[BEEF-vdW] Pd₄LaP₂ (P4₂/mnm, no. 136), point defect Nᵢ⁰, 28-atom simulation cell, with respect to the elemental phases (remark: doubtful: it includes the strain energy of another functional's geometry): ΔEf = 0.57 eV
[SOGGA] Co₃RhMn₄ (I4/mmm, no. 139), point defect v(Co)⁰ (site 1 of 2), 32-atom simulation cell, with respect to the elemental phases (remark: doubtful: it includes the strain energy of another functional's geometry): ΔEf = 2.30 eV
[PBEsol] Ag₅Pt₄ (I4/mmm, no. 139), point defect Pt(Ag)⁰ (next to 6 Ag and 6 Pt), supercell of 27 atoms, under silver-rich conditions: ΔEf = 0.03 eV
[PET-OMat-S (machine-learned potential)] SnGe₅ (Pmm2, no. 25), point defect v(Sn)⁰, supercell of 24 atoms, under tin-rich conditions: ΔEf = 2.20 eV
[r2SCAN+rVV10] MnAu2Ga (Pmmm), neutral Ga-on-Mn antisite, 32-atom cell, from the pure elements (remark: doubtful: it includes the strain energy of another functional's geometry): ΔEf = 0.79 eV
[HSE06] LaNiGa (P63/mmc), neutral Ni vacancy, 24-atom cell, from the pure elements (remark: doubtful: it includes the strain energy of another functional's geometry): ΔEf = 1.18 eV
[r2SCAN] Cd4SSe3 (Pm), neutral Se vacancy (site 6 of 6), 32-atom cell, from the pure elements: ΔEf = 3.10 eV
[PET-OMAD-S (machine-learned potential)] Sc₃SiC (Pm3̄m, no. 221), point defect C(Si)⁰, 35-atom simulation cell, with respect to the elemental phases: ΔEf = 4.05 eV
[MACE-MPA-0 (machine-learned potential)] Sr2CdO3 (Imm2), neutral Sr-on-Cd antisite, 30-atom cell, from the pure elements: ΔEf = -3.52 eV
[PBEsol] Al₂Zn₂MgBa (P3̄m1, no. 164), point defect v(Al)⁰, 24-atom simulation cell, with respect to the elemental phases (remark: doubtful): ΔEf = 0.80 eV
[HSE06] CuAg₃Ba₄ (Pmm2, no. 25), point defect v(Ba)⁰ (next to 3 Ag and 4 Cu), 32-atom simulation cell, with respect to the elemental phases (remark: doubtful: it includes the strain energy of another functional's geometry): ΔEf = 1.43 eV
[r2SCAN+D3(BJ)] Ta₂Se₉ (P1̄, no. 2), point defect v(Se)⁰ (site 7 of 9), supercell of 44 atoms, under tantalum-rich conditions: ΔEf = 0.12 eV
[r2SCAN+rVV10+SOC] GaBaGeH (P3m1, no. 156), point defect v(H)⁰, 36-atom simulation cell, with respect to the elemental phases (remark: doubtful: it includes the strain energy of another functional's geometry): ΔEf = 0.69 eV
[PBEsol] Mg₄RbSb₃ (P4/mmm, no. 123), point defect v(Rb)⁰, 32-atom simulation cell, with respect to the elemental phases: ΔEf = 2.62 eV
[r2SCAN] Au₄Ca₃Sr (P4/mmm, no. 123), point defect v(Ca)⁰ (site 1 of 3), 32-atom simulation cell, with respect to the elemental phases: ΔEf = 1.96 eV
[r2SCAN+rVV10] Pd₁₂VY₃ (P4/mmm, no. 123), point defect Y(Pd)⁰ (site 2 of 5), 32-atom simulation cell, with respect to the elemental phases: ΔEf = -0.38 eV
[MS0] InGa2Te4 (I-4), neutral Ga-on-In antisite, 35-atom cell, from the pure elements (remark: doubtful: it includes the strain energy of another functional's geometry): ΔEf = 0.03 eV
[r2SCAN] CuIr₄La₂As₃ (P4̄m2, no. 115), point defect Asᵢ⁰, 30-atom simulation cell, with respect to the elemental phases: ΔEf = 2.80 eV
[HSE06] NbMo₂VSe₈ (P6̄m2, no. 187), point defect Hᵢ⁰, 36-atom simulation cell, with respect to the elemental phases (remark: doubtful: it includes the strain energy of another functional's geometry): ΔEf = 0.30 eV
[HSE06] FeCaSbO₅ (C2/c, no. 15), point defect v(Fe)⁰, 32-atom simulation cell, with respect to the elemental phases (remark: doubtful: it includes the strain energy of another functional's geometry): ΔEf = 9.93 eV
[MACE-MPA-0 (machine-learned potential)] Ga₅RhZr₃ (P31m, no. 157), point defect Rhᵢ⁰, 27-atom simulation cell, with respect to the elemental phases: ΔEf = 2.06 eV
[LDA] W2SeTe3, neutral W vacancy (next to 2 Se, 4 Te and 2 W) in a sheet, 36-atom cell, from the pure elements (remark: doubtful: it includes the strain energy of another functional's geometry): ΔEf = 2.14 eV
[GAM] In₃Sc₃Y₂N₈ (Cmm2, no. 35), point defect v(N)⁰ (next to 1 In, 3 Sc and 2 Y), 32-atom simulation cell, with respect to the elemental phases (remark: doubtful: it includes the strain energy of another functional's geometry): ΔEf = 2.19 eV
[MACE-MPA-0 (machine-learned potential)] Cd₃Mg₂Se₂Te₃ (Imm2, no. 44), point defect v(Cd)⁰ (site 1 of 3), 30-atom simulation cell, with respect to the elemental phases: ΔEf = 1.75 eV